We ran r2SCAN+rVV10 on CuLa2Se (Cmcm) and found that its states at the Fermi level is 0.86 per eV per atom. When CeCaO2Te (I4mm) is calculated with r2SCAN shifted to the HSE06 gap, the refractive index at long wavelengths is 3.19, the electronic permittivity is 10.2, the refractive index at 589 nm is 2.44, the birefringence at long wavelengths is 0.630, the birefringence at 589 nm is 0.909 and the onset of direct absorption at 1 per μm is 1.14 eV. When MgBr2·2H2O (C2/m) is calculated with r2SCAN+rVV10, the electron density of states mass is 0.35 m_e, the effective density of conduction states at 300 K is 5.2e+18 per cm³, the distance to the next conduction band is 1.64 eV, the hole mass is 1.5 m_e, the hole density of states mass is 4.0 m_e and the effective density of valence states at 300 K is 2e+20 per cm³. When Rh8Pt (I4/mmm) is calculated with r2SCAN, the interband ε2 (0.5 eV) is 102, the interband ε2 (0.75 eV) is 69, the interband ε2 (1 eV) is 60, the interband ε2 (1.25 eV) is 53, the interband ε2 (1.5 eV) is 45 and the interband ε2 (2 eV) is 30. We ran r2SCAN+rVV10 on C10H10N2O7S2Zn2 (C2/c) and found that its electrons per atom (filled shells, C 2p) is 2.7, its band centre from the valence band top (filled shells, C 2p) is -5.08 eV, its electrons per atom (filled shells, O 2p) is 5.0, its band centre from the valence band top (filled shells, O 2p) is -3.50 eV, its electrons per atom (filled shells, S 3p) is 2.1 and its band centre from the valence band top (filled shells, S 3p) is -5.12 eV. We ran HSE06 on CoCeSiH (P4/nmm) and found that its sizes of the largest moments within atomic spheres (Co) is 1.32 μB and its sizes of the largest moments within atomic spheres (Ce) is 0.92 μB. We ran r2SCAN+U on ferric orthophosphate (FePO4) (P6422) and found that its mean Bader basin volume (Fe) is 10.0 Å³, its mean Bader basin volume (P) is 2.8 Å³ and its mean Bader basin volume (O) is 19.7 Å³. When the 193Ir Mössbauer spectrum of IrK3O5 (P3121) is calculated with r2SCAN, the isomer shift against Ir metal (Ir) is 2.03 mm/s. When VAl (P21/m) is calculated with r2SCAN, the mean Bader charge (V) is 0.20 e and the mean Bader charge (Al) is -0.20 e. We ran r2SCAN+U on NiHfF6 (R-3) and found that its gap slope with pressure is -19.1 meV/GPa, its computed gap slope with log volume is 0.20 eV, its computed least direct gap slope with log volume is 0.17 eV, its log moment slope with log volume is -0.01 and its hydrostatic bulk modulus is 10.4 GPa. We ran r2SCAN on SnIn2ZnBa (Imm2) and found that its states at Fermi level with spin-orbit coupling is 0.26 per eV per atom. When Ni3Ir3Ga2 (Pmmm) is calculated with r2SCAN, the log moment slope with log volume is 3.43 and the hydrostatic bulk modulus is 239 GPa.